compound	space group	theory	remark	excess enthalpy over a mechanical mixture of Pm-3m CsCdBr3 and Pm-3m CsCdI3 [meV atom⁻¹]
tetragonal CsCdI2Br	P4/mmm	WC	doubtful: it includes the strain energy of another functional's geometry	6.104